Computed values

With LDA, we obtain for W3TaMo2B2P2 [Pm] (remark: doubtful: it includes the strain energy of another functional's geometry) an energy of mixing from W3Mo3B2P2 and W3Ta3B2P2 in the Amm2 structure of 8.199 meV/atom.